| compound | case | functional | d_min(Co-W) at the Co solute [Å] | net Bader charge of the Co solute [e] | μ_Hirshfeld(Co solute) [μB] | Co solute Voronoi volume [Å3] |
|---|---|---|---|---|---|---|
| Co-doped Σ9 (114)[1-10] symmetric tilt grain boundary in bcc W | energetically preferred site, 0.85 nm² of boundary area per solute atom | r2SCAN | 2.49 | -0.58 | 1.27 | 14.3 |